First-principles data

r²SCAN+U+rVV10 run on Ti5Sn5O14 (P1) finished: mass density = 5.37 g/cm3, energy above the convex hull of competing phases = 208 meV/atom
DFT (r2SCAN) run on CuSbS (Pnma) finished: mass density = 5.35 g/cm3, energy above the convex hull of competing phases = 39 meV/atom, E_coh = 3.33 eV/atom
r²SCAN+rVV10 run on AgInS2 (P-4m2) finished: mass density = 4.92 g/cm3, energy above the convex hull of competing phases = 10 meV/atom, E_coh = 3.54 eV/atom; vs expt.: AgInS2 (chalcopyrite, I-42d): density = 5 g/cm³ (low-temperature form)
DFT (r2SCAN) run on TaIr3Al2 (P4/mmm) finished: mass density = 15.83 g/cm3, energy above the convex hull of competing phases = -3 meV/atom, E_coh = 7.04 eV/atom, density of states at the Fermi energy = 0.26 per eV per atom
DFT (r2SCAN) run on V2ReC (P63/mmc) finished: mass density = 10.75 g/cm3, energy above the convex hull of competing phases = 141 meV/atom, E_coh = 6.52 eV/atom, density of states at the Fermi energy = 0.85 per eV per atom
DFT (PBEsol) run on Sc2HfSe4 (Cmmm) finished: mass density = 6.44 g/cm3, energy above the convex hull of competing phases = 11 meV/atom, density of states at the Fermi energy = 0.43 per eV per atom
r²SCAN+rVV10 run on HgInGaSe4 (I-4) finished: mass density = 6.08 g/cm3, energy above the convex hull of competing phases = 4 meV/atom, E_coh = 3.04 eV/atom
DFT (r2SCAN) run on LaSeF (P63/mmc) finished: mass density = 6.18 g/cm3, energy above the convex hull of competing phases = -19 meV/atom, E_coh = 5.79 eV/atom
DFT (r2SCAN) run on LuNbSi (P4/nmm) finished: mass density = 8.30 g/cm3, energy above the convex hull of competing phases = -28 meV/atom, E_coh = 5.84 eV/atom, density of states at the Fermi energy = 0.40 per eV per atom
DFT (r2SCAN) run on Hf2Te (P63/mmc) finished: mass density = 11.41 g/cm3, energy above the convex hull of competing phases = 85 meV/atom, E_coh = 5.49 eV/atom, density of states at the Fermi energy = 0.35 per eV per atom
DFT (r2SCAN) run on LaMg11Hg (C2/m) finished: mass density = 3.29 g/cm3, energy above the convex hull of competing phases = -3 meV/atom, E_coh = 1.92 eV/atom, density of states at the Fermi energy = 0.35 per eV per atom
r²SCAN+rVV10 run on Cd2TeS (P3m1) finished: mass density = 5.39 g/cm3, energy above the convex hull of competing phases = 52 meV/atom, E_coh = 2.66 eV/atom